First-principles data

| formula | system | theory | remark | result |
|---|---|---|---|---|
| GaN(0001) with θ(OH) = 0.75 and θ(H2O) = 0.25 per top-layer Ga atom | reaction O-H* + AlMe3 → O-AlMe2* + CH4 (first ligand exchange), 1.05 nm² supercell | HSE06-D3(BJ)//r2SCAN+rVV10 | not checked against measurements; the polar slab has an unscreened field | reaction energy (from the separated reactants to the separated products) -2.85 eV; reaction energy (from the separated reactants to the separated products, at the best site found) -2.97 eV; reaction energy (from the separated reactants to the adsorbed products, before desorption) -3.03 eV; desorption energy of the gaseous product 0.18 eV |
| ZrF4 (β polymorph), (-111) surface | ligand transfer F* + Zn(C2H5)2 → C2H5* + ZnF(C2H5), which hands C2H5 to a top Zr atom (originally bonded to 6 F), 1.80 nm² supercell | r2SCAN+rVV10 | not checked against measurements | adsorption energy before reaction (negative if bound) -0.64 eV; reaction energy (from the separated reactants to the adsorbed products, before desorption) -0.42 eV; reaction energy (from the separated reactants to the separated products, in the surface's lowest form found) 1.04 eV |
| rutile SnO2 | Sn-site Ni, charge -2, spin 1, approx. D2h | DD-PBE0 on HSE06 geometries | - | net spin on all the Ni atoms 1.76 electrons; net spin on all the O atoms 0.22 electrons; net spin on all the Sn atoms 0.02 electrons |
| CHCCCH_ads on rhodium (100) | - | rev-vdW-DF2 | this method missed its lab check | adsorption energy (negative if bound) -5.04 eV; formation energy (against CH4(g) and H2(g)) 3.82 eV |
| MoO2(acac)2 adsorbed on Mo(321) precovered with 5.4 Si per nm² | 1.67 nm² cell, acac: acetylacetonate | r2SCAN+rVV10//rev-vdW-DF2 | the same calculation in rev-vdW-DF2 missed its lab check on clean surfaces; an adsorbed state may be short-lived; the clean surface was searched harder than the layer; it binds differently on the clean surface | change in adsorption energy from the clean surface (positive if weaker) 3.51 eV |
| AlH3Cl* → AlH2Cl* + H* step on a η2-CuAl(001) slab with Al/Cu termination, Miller indices referred to axes b < c < a | - | harmonic transition-state theory on RPBE//rev-vdW-DF2 | - | log10 of the forward rate constant in s⁻¹ (200 °C) 6.4; log10 of the forward rate constant in s⁻¹ (300 °C) 7.5; log10 of the forward rate constant in s⁻¹ (400 °C) 8.3; log10 of the backward rate constant in s⁻¹ (300 °C, per site at unit coverages) 8.7 |
| diffusion of hafnium along the Σ3 (111)[1-10] symmetrical tilt grain boundary in face-centered cubic copper | - | RPBE | the same calculation in r2SCAN missed its lab check | segregation energy from its most stable site in bulk Cu (negative if bound) 0.04 eV |
| HCO on Ru(0001) with 1.9 chd nm⁻² preadsorbed | 1.59 nm² cell, chd: 1,3-cyclohexadiene | optB88-vdW//rev-vdW-DF2 | the same calculation in rev-vdW-DF2 missed its lab check on clean surfaces; an adsorbed state may be short-lived | formation energy (against CH4(g), H2O(g) and H2(g)) 1.08 eV |